First-principles data

Formula	Space group	Case	Theory	Remark	⁶⁹Ga isotropic hyperfine coupling [MHz]	⁶⁹Ga anisotropic hyperfine parameter b (A∥ = a + 2b) [MHz]
wurtzite GaN	P63mc	In on the Ga site neighboring a vacancy on the N sublattice, charge +2, spin 1/2, about Cs symmetry, nucleus: Ga with 3 N at 1.88 Å, 3.38 Å from the atom with the most spin	hybrid DFT (HSE06)	the isotropic part lacks core polarization	-43.8	12.2